SrAuCuSi2 (space group I-4m2), uniaxial [001] strain of -1.6%
functional: DFT-HSE06
lowest zone-center optical phonon frequency (negative if imaginary): 70.12 cm^-1

h-BN (space group P63/mmc), +1.5% uniaxial strain along [1-100], other dimensions held
functional: rVV10
lowest zone-center optical phonon frequency (negative if imaginary): 47.30 cm^-1

Ag3CuIn2 (space group Pm), +1.5% shear strain between [001] and [010]
functional: DFT-PBEsol
lowest zone-center optical phonon frequency (negative if imaginary): 60.30 cm^-1

CoAuAgIn2 (space group P3m1)
functional: DFT-PBEsol
lowest zone-center optical phonon frequency (negative if imaginary): 62.47 cm^-1

Hf3NbN4 (space group P-6m2)
functional: MACE-MPA-0 (machine-learned potential)
lowest zone-center optical phonon frequency (negative if imaginary): 89.34 cm^-1

ordered Pt3Si0.5Ge1.5 (space group C2/m), uniaxial [100] strain of +0.8%
functional: PET-OMAD-S (machine-learned potential)
lowest zone-center optical phonon frequency (negative if imaginary): 53.40 cm^-1

CuIn4AlTe8 (space group P-42m)
functional: DFT-HSE06
lowest zone-center optical phonon frequency (negative if imaginary): 37.61 cm^-1

Ta2RuAlN2 (space group P4/nmm)
functional: PET-MAD-S 1.6 (machine-learned potential)
lowest zone-center optical phonon frequency (negative if imaginary): -35.28 cm^-1

BaAg2SiSe4 (space group I-42m), +1.5% biaxial strain in the (001) plane
functional: DFT-HSE06
lowest zone-center optical phonon frequency (negative if imaginary): 14.03 cm^-1

HfTiMnPd (space group P4mm)
functional: DFT-HSE06
lowest zone-center optical phonon frequency (negative if imaginary): 116.8 cm^-1

BaSrS2O8 (space group R-3), at 15 GPa
functional: DFT-r2SCAN
lowest zone-center optical phonon frequency (negative if imaginary): -74.19 cm^-1

LiThNTe (space group R-3m)
functional: optPBE-vdW
lowest zone-center optical phonon frequency (negative if imaginary): 65.91 cm^-1